Calculated properties

crystal  method  EFM − E_min (minimum over collinear and non-collinear orders) [meV per magnetic atom]
manganochromite (manganese chromite)  r2SCAN  48
dolerophanite (copper oxysulfate)  r2SCAN  12